Simulation summary

- Se3Ta2 (P2_1/m): optB88-vdW near-Fermi-level density of states (DOS, window half-width ≈ 0.4 eV) 0.384 states/eV per atom
- CoIr7Rh8Ti8 (P2): r²SCAN near-Fermi-level density of states (DOS, window half-width ≈ 0.4 eV) 0.665 states/eV per atom
- BNi6Sn2 (Fm-3m), neutral boron on the nickel site (BNi), supercell size: 36 atoms: HSE near-Fermi-level density of states (DOS, window half-width ≈ 0.4 eV) 0.377 states/eV per atom
- AuN3Zr4 (P6_3/mmc), neutral zirconium vacancy defect (VZr) (6-fold site), supercell size: 48 atoms: GGA-PBEsol near-Fermi-level density of states (DOS, window half-width ≈ 0.4 eV) 0.452 states/eV per atom
- IMo3Se3 (R-3), neutral iodine on the molybdenum site (IMo), supercell size: 28 atoms: r²SCAN near-Fermi-level density of states (DOS, window half-width ≈ 0.4 eV) 0.375 states/eV per atom
- Sr9CaSi6 (C2/m), Ba substituting for Sr (4-fold site), 1 in 18: GGA-PBEsol near-Fermi-level density of states (DOS, window half-width ≈ 0.4 eV) 0.513 states/eV per atom
- MgNi2Sb (Fm-3m), Pd substituting for Ni, 1 in 16: r2SCAN+rVV10 near-Fermi-level density of states (DOS, window half-width ≈ 0.4 eV) 0.435 states/eV per atom
- Ag2STe2 (P-1), selenium-on-tellurium substitution (SeTe) (next to 3 Ag and 1 Te), substitution level 1/12: GGA-PBEsol near-Fermi-level density of states (DOS, window half-width ≈ 0.4 eV) 0.383 states/eV per atom